Compound, Symmetry, Theory, Heat of formation [eV atom⁻¹]
Cs3Fe2O4, "Immm, no. 71", r²SCAN+rVV10, -1.49
KYBe4N4, "P4/mcc, no. 124", r²SCAN+rVV10, -1.16